With r²SCAN, we obtain for ZrMnSn in P63/mmc an electrons per atom (filled shells, Sn 5p) of 3.3 and a band centre from the Fermi level (filled shells, Sn 5p) of -3.12 eV.

With r²SCAN, we obtain for tetragonal Co2 Mn1 V1 in P4/mmm, tetragonal an electrons per atom (filled shells, V 3d) of 3.9, a band centre from the Fermi level (filled shells, V 3d) of -2.38 eV, an electrons per atom (filled shells, Mn 3d) of 5.8, a band centre from the Fermi level (filled shells, Mn 3d) of -2.48 eV, an electrons per atom (filled shells, Co 3d) of 7.8 and a band centre from the Fermi level (filled shells, Co 3d) of -2.58 eV.

Calculations on stannite-type copper cobalt tin selenide with r²SCAN yield an electrons per atom (filled shells, Cu 3d) of 9.7, a band centre from the valence band top (filled shells, Cu 3d) of -2.00 eV, an electrons per atom (filled shells, Co 3d) of 7.5, a band centre from the valence band top (filled shells, Co 3d) of -2.79 eV, an electrons per atom (filled shells, Sn 5s) of 1.4 and a band centre from the valence band top (filled shells, Sn 5s) of -8.33 eV.

With r2SCAN+rVV10, we obtain for Zr4SiTe5 in C2/m an electrons per atom (filled shells, Te 5p) of 4.4 and a band centre from the Fermi level (filled shells, Te 5p) of -2.86 eV.

Calculations on triclinic nickel pyroarsenate in P1, triclinic with r2SCAN+U yield an electrons per atom (filled shells, Ni 3d) of 8.2, a band centre from the valence band top (filled shells, Ni 3d) of -2.35 eV, an electrons per atom (filled shells, As 4s) of 0.5, a band centre from the valence band top (filled shells, As 4s) of -9.18 eV, an electrons per atom (filled shells, As 4p) of 1.2 and a band centre from the valence band top (filled shells, As 4p) of -5.38 eV.

With r²SCAN, we obtain for tetragonal In2 Mg3 Sn1 in P4/mmm, tetragonal an electrons per atom (filled shells, In 5s) of 1.4, a band centre from the Fermi level (filled shells, In 5s) of -5.45 eV, an electrons per atom (filled shells, In 5p) of 2.8, a band centre from the Fermi level (filled shells, In 5p) of -3.00 eV, an electrons per atom (filled shells, Sn 5s) of 1.7 and a band centre from the Fermi level (filled shells, Sn 5s) of -7.25 eV.

Calculations on Ba2GeF8 in C2/m with r²SCAN yield an electrons per atom (filled shells, F 2p) of 5.7 and a band centre from the valence band top (filled shells, F 2p) of -1.56 eV.

Calculations on monoclinic C2 Na1 O2 in P2₁/c, monoclinic with r²SCAN yield an electrons per atom (filled shells, C 2p) of 2.2, a band centre from the valence band top (filled shells, C 2p) of -6.31 eV, an electrons per atom (filled shells, O 2p) of 4.8 and a band centre from the valence band top (filled shells, O 2p) of -4.40 eV.

Calculations on monoclinic F8 In1 Np2 in C2/m, monoclinic with r2SCAN+U yield an electrons per atom (filled shells, In 5s) of 1.9, a band centre from the valence band top (filled shells, In 5s) of -2.26 eV, an electrons per atom (filled shells, In 5p) of 0.3, a band centre from the valence band top (filled shells, In 5p) of -5.74 eV, an electrons per atom (filled shells, Np 6d) of 1.0 and a band centre from the valence band top (filled shells, Np 6d) of -6.39 eV.

With r²SCAN, we obtain for Ti4Zn3In in P4/mmm an electrons per atom (filled shells, Ti 3d) of 3.1, a band centre from the Fermi level (filled shells, Ti 3d) of -1.52 eV, an electrons per atom (filled shells, Zn 3d) of 9.9, a band centre from the Fermi level (filled shells, Zn 3d) of -7.29 eV, an electrons per atom (filled shells, In 5s) of 1.3 and a band centre from the Fermi level (filled shells, In 5s) of -6.32 eV.

With r²SCAN, we obtain for Y6CoRh5 in Cmmm an electrons per atom (filled shells, Y 4d) of 2.0, a band centre from the Fermi level (filled shells, Y 4d) of -2.35 eV, an electrons per atom (filled shells, Co 3d) of 7.8, a band centre from the Fermi level (filled shells, Co 3d) of -1.80 eV, an electrons per atom (filled shells, Rh 4d) of 8.4 and a band centre from the Fermi level (filled shells, Rh 4d) of -2.44 eV.

With r²SCAN, we obtain for monoclinic P2 Sc6 Se3 Sn1 in C2/m, monoclinic an electrons per atom (filled shells, Sc 3d) of 1.8, a band centre from the Fermi level (filled shells, Sc 3d) of -3.01 eV, an electrons per atom (filled shells, Sn 5s) of 1.4, a band centre from the Fermi level (filled shells, Sn 5s) of -7.69 eV, an electrons per atom (filled shells, Sn 5p) of 3.3 and a band centre from the Fermi level (filled shells, Sn 5p) of -2.02 eV.

With r2SCAN+rVV10, we obtain for monoclinic platinum(II) nitrate in P2₁/c, monoclinic an electrons per atom (filled shells, Pt 5d) of 8.2, a band centre from the valence band top (filled shells, Pt 5d) of -1.55 eV, an electrons per atom (filled shells, N 2p) of 1.8, a band centre from the valence band top (filled shells, N 2p) of -9.18 eV, an electrons per atom (filled shells, O 2p) of 4.2 and a band centre from the valence band top (filled shells, O 2p) of -4.78 eV.

With r²SCAN, we obtain for tetragonal Ni2 Pt1 Si1 in I4/mcm, tetragonal an electrons per atom (filled shells, Ni 3d) of 8.9, a band centre from the Fermi level (filled shells, Ni 3d) of -2.00 eV, an electrons per atom (filled shells, Pt 5d) of 9.0, a band centre from the Fermi level (filled shells, Pt 5d) of -4.34 eV, an electrons per atom (filled shells, Si 3p) of 2.9 and a band centre from the Fermi level (filled shells, Si 3p) of -5.37 eV.

With r2SCAN+rVV10, we obtain for TaV2Te6 in C2/m an electrons per atom (filled shells, Ta 5d) of 3.9, a band centre from the Fermi level (filled shells, Ta 5d) of -2.82 eV, an electrons per atom (filled shells, V 3d) of 3.9, a band centre from the Fermi level (filled shells, V 3d) of -1.54 eV, an electrons per atom (filled shells, Te 5s) of 1.8 and a band centre from the Fermi level (filled shells, Te 5s) of -11.12 eV.

Calculations on monoclinic S4 Sn1 Th1 Tl2 in P2/m, monoclinic with r2SCAN+rVV10 yield an electrons per atom (filled shells, Sn 5s) of 1.9, a band centre from the valence band top (filled shells, Sn 5s) of -5.28 eV, an electrons per atom (filled shells, Sn 5p) of 1.6, an electrons per atom (filled shells, S 3p) of 4.6 and a band centre from the valence band top (filled shells, S 3p) of -2.95 eV.

Calculations on orthorhombic Be1 F3 Rb1 in P2₁2₁2₁, orthorhombic with r²SCAN yield an electrons per atom (filled shells, Rb 4p) of 6.0, a band centre from the valence band top (filled shells, Rb 4p) of -6.40 eV, an electrons per atom (filled shells, F 2p) of 5.7 and a band centre from the valence band top (filled shells, F 2p) of -1.30 eV.

Calculations on monoclinic F6 K1 Rb3 Tl2 in C2/m, monoclinic with r²SCAN yield an electrons per atom (filled shells, Tl 6p) of 0.5, a band centre from the valence band top (filled shells, Tl 6p) of -2.46 eV, an electrons per atom (filled shells, F 2p) of 5.8 and a band centre from the valence band top (filled shells, F 2p) of -1.99 eV.

Calculations on orthorhombic Co1 Ge2 Pr1 in Cmcm, orthorhombic with r²SCAN yield an electrons per atom (filled shells, Pr 5d) of 2.3, a band centre from the Fermi level (filled shells, Pr 5d) of -2.61 eV, an electrons per atom (filled shells, Co 3d) of 8.0, a band centre from the Fermi level (filled shells, Co 3d) of -1.61 eV, an electrons per atom (filled shells, Ge 4s) of 1.4 and a band centre from the Fermi level (filled shells, Ge 4s) of -8.85 eV.

With r²SCAN, we obtain for orthorhombic Cu1 Sc1 Se1 Sn1 Te2 in Cmcm, orthorhombic an electrons per atom (filled shells, Sn 5p) of 1.7, an electrons per atom (filled shells, Te 5s) of 1.8, a band centre from the valence band top (filled shells, Te 5s) of -11.14 eV, an electrons per atom (filled shells, Te 5p) of 4.6, a band centre from the valence band top (filled shells, Te 5p) of -2.54 eV and an electrons per atom (filled shells, Se 4p) of 4.8.

Calculations on monoclinic Cu3 Te2 in P2₁/m, monoclinic with r²SCAN yield an electrons per atom (filled shells, Cu 3d) of 9.8, a band centre from the Fermi level (filled shells, Cu 3d) of -2.99 eV, an electrons per atom (filled shells, Te 5s) of 1.9, a band centre from the Fermi level (filled shells, Te 5s) of -11.80 eV, an electrons per atom (filled shells, Te 5p) of 4.6 and a band centre from the Fermi level (filled shells, Te 5p) of -3.57 eV.

With r²SCAN, we obtain for tetragonal Ag9 Ga2 Zn1 in P4/mmm, tetragonal an electrons per atom (filled shells, Ga 4p) of 2.6 and a band centre from the Fermi level (filled shells, Ga 4p) of -3.37 eV.

With r²SCAN, we obtain for rhombohedral Hf1 V8 Zr3 in R3m, rhombohedral an electrons per atom (filled shells, Hf 5d) of 3.1, a band centre from the Fermi level (filled shells, Hf 5d) of -1.28 eV, an electrons per atom (filled shells, Zr 4d) of 3.2, a band centre from the Fermi level (filled shells, Zr 4d) of -1.23 eV, an electrons per atom (filled shells, V 3d) of 3.9 and a band centre from the Fermi level (filled shells, V 3d) of -1.14 eV.

With r²SCAN, we obtain for Sr3MgRu2O9 in P21/c an electrons per atom (filled shells, Ru 4d) of 5.6, a band centre from the valence band top (filled shells, Ru 4d) of -4.40 eV, an electrons per atom (filled shells, O 2p) of 5.1 and a band centre from the valence band top (filled shells, O 2p) of -2.90 eV.

With r²SCAN, we obtain for hexagonal Ga3 Pt2 Y1 in P6/mmm, hexagonal an electrons per atom (filled shells, Y 4d) of 2.0, a band centre from the Fermi level (filled shells, Y 4d) of -2.72 eV, an electrons per atom (filled shells, Pt 5d) of 9.0, a band centre from the Fermi level (filled shells, Pt 5d) of -3.86 eV, an electrons per atom (filled shells, Ga 4s) of 1.0 and a band centre from the Fermi level (filled shells, Ga 4s) of -7.64 eV.

With r²SCAN, we obtain for tetragonal Au1 Mg2 Pd1 in P4/mmm, tetragonal an electrons per atom (filled shells, Pd 4d) of 9.7, a band centre from the Fermi level (filled shells, Pd 4d) of -3.11 eV, an electrons per atom (filled shells, Au 5d) of 9.8 and a band centre from the Fermi level (filled shells, Au 5d) of -5.14 eV.

Calculations on U3Tl2Po6 in C2/m with r2SCAN+rVV10 yield an electrons per atom (filled shells, U 6d) of 2.2, a band centre from the Fermi level (filled shells, U 6d) of -2.88 eV, an electrons per atom (filled shells, U 5f) of 3.0, a band centre from the Fermi level (filled shells, U 5f) of -0.66 eV, an electrons per atom (filled shells, Tl 6s) of 1.9 and a band centre from the Fermi level (filled shells, Tl 6s) of -5.42 eV.

Calculations on hexagonal Ir1 La1 Ni1 in P-6m2, hexagonal with r²SCAN yield an electrons per atom (filled shells, Ir 5d) of 8.1 and a band centre from the Fermi level (filled shells, Ir 5d) of -2.37 eV.

With r2SCAN+rVV10, we obtain for K3La2AcTe6 in C2/m an electrons per atom (filled shells, Ac 5f) of 0.4, a band centre from the valence band top (filled shells, Ac 5f) of -1.83 eV, an electrons per atom (filled shells, Te 5s) of 1.7, a band centre from the valence band top (filled shells, Te 5s) of -9.54 eV, an electrons per atom (filled shells, Te 5p) of 4.8 and a band centre from the valence band top (filled shells, Te 5p) of -1.15 eV.

Calculations on rhombohedral Ca2 Mg2 Pd15 in R-3m, rhombohedral with r²SCAN yield an electrons per atom (filled shells, Pd 4d) of 9.4 and a band centre from the Fermi level (filled shells, Pd 4d) of -2.57 eV.

Calculations on rhombohedral Al3 Ge3 Mg1 in R-3, rhombohedral with r²SCAN yield an electrons per atom (filled shells, Al 3p) of 1.9, a band centre from the Fermi level (filled shells, Al 3p) of -4.40 eV, an electrons per atom (filled shells, Ge 4s) of 1.4, a band centre from the Fermi level (filled shells, Ge 4s) of -8.07 eV, an electrons per atom (filled shells, Ge 4p) of 3.2 and a band centre from the Fermi level (filled shells, Ge 4p) of -2.52 eV.

Calculations on Sc2VO4(AsO4) in I-4m2 with r²SCAN yield an electrons per atom (filled shells, As 4p) of 1.2, a band centre from the valence band top (filled shells, As 4p) of -4.67 eV, an electrons per atom (filled shells, O 2p) of 4.9 and a band centre from the valence band top (filled shells, O 2p) of -2.17 eV.